First-principles data

With HSE06+D3, we obtain for ordered InSb0.75As0.25 [P-43m, No. 215] a calculated minimum vertical gap between the valence and conduction bands of 0.43 eV, a calculated density of 5.87 g/cm^3 and an energy above the convex hull of competing phases of 17 meV atom⁻¹.
Calculations on TiO(CO3) [P212121, No. 19] with r2SCAN+rVV10 yield a calculated minimum vertical gap between the valence and conduction bands of 3.26 eV.
Calculations on SrAuSnF7 [Ima2, No. 46] with r2SCAN+rVV10 yield a calculated minimum vertical gap between the valence and conduction bands of 1.17 eV.
Calculations on Li3Mg3AlP4 [F-43m, No. 216] with r2SCANh yield a calculated minimum vertical gap between the valence and conduction bands of 2.45 eV, a calculated density of 1.95 g/cm^3 and an energy above the convex hull of competing phases of 20 meV atom⁻¹.
Calculations on LiRhS2 [Fd-3m, No. 227] with r2SCANh yield a calculated minimum vertical gap between the valence and conduction bands of 2.06 eV, a calculated density of 4.58 g/cm^3 and an energy above the convex hull of competing phases of 47 meV atom⁻¹.
Calculations on La2Sm3Th3O12 [R3m, No. 160] with r2SCAN0 (remark: 4f levels left out) yield a calculated minimum vertical gap between the valence and conduction bands of 1.79 eV.
With r²SCAN, we obtain for MgAl2O4 [Cmmm, No. 65] a calculated minimum vertical gap between the valence and conduction bands of 4.75 eV.
Calculations on NiSc2O4 [P-1, No. 2] with r2SCAN+U yield a calculated minimum vertical gap between the valence and conduction bands of 3.83 eV.
Calculations on BaSm2MnHPO2F2 [R3m, No. 160] with HSE (remark: 4f levels left out) yield a calculated minimum vertical gap between the valence and conduction bands of 2.65 eV.
With HSE, we obtain for Cs4(CN)Br3 [R3m, No. 160] a calculated minimum vertical gap between the valence and conduction bands of 5.78 eV.
Calculations on (C2N2)(Cl2) [R-3m, No. 166] with HSE06+D3 yield a calculated minimum vertical gap between the valence and conduction bands of 4.75 eV, a calculated density of 1.67 g/cm^3 and an energy above the convex hull of competing phases of 588 meV atom⁻¹.
Calculations on CuTiO2(TeO3) [P-1, No. 2] with r2SCAN+rVV10 yield a calculated minimum vertical gap between the valence and conduction bands of 1.52 eV.
With r2SCAN+rVV10, we obtain for AgSc2O2(PO4) [P42/mcm, No. 132] a calculated minimum vertical gap between the valence and conduction bands of 2.49 eV.
Calculations on CoAlB3O7(OH) [Fmm2, No. 42] with HSE yield a calculated minimum vertical gap between the valence and conduction bands of 4.53 eV.
With r2SCAN+rVV10, we obtain for La2PdS5 [P-1, No. 2] a calculated minimum vertical gap between the valence and conduction bands of 0.54 eV.
Calculations on Mg3MnO4 [R-3m] with HSE yield a calculated minimum vertical gap between the valence and conduction bands of 4.25 eV, a calculated density of 4.12 g/cm^3 and an energy above the convex hull of competing phases of 18 meV atom⁻¹.
With HSE, we obtain for TiF2 [P42/mnm, No. 136] a calculated minimum vertical gap between the valence and conduction bands of 2.59 eV.
With HSE, we obtain for ordered Ba0.5Ca0.5ZrO3 [R3, No. 146] a calculated minimum vertical gap between the valence and conduction bands of 5.51 eV.
With HSE, we obtain for AsTeCl [R3m, No. 160] a calculated minimum vertical gap between the valence and conduction bands of 1.79 eV.
With HSE, we obtain for ZrF4 [Cmcm] a calculated minimum vertical gap between the valence and conduction bands of 7.37 eV.
With r2SCAN+rVV10, we obtain for Co2Al2S5 [Pm, No. 6] a calculated minimum vertical gap between the valence and conduction bands of 0.85 eV.
Calculations on LiSbBr4 [P2/m, No. 10] with HSE yield a calculated minimum vertical gap between the valence and conduction bands of 2.74 eV and a calculated energy gap including spin-orbit interaction of 2.32 eV.
With HSE, we obtain for Ca2Al5F19 [P21/m, No. 11] a calculated minimum vertical gap between the valence and conduction bands of 9.37 eV.
With r²SCAN, we obtain for CuPd2F6 [Pbca, No. 61] a calculated minimum vertical gap between the valence and conduction bands of 1.36 eV.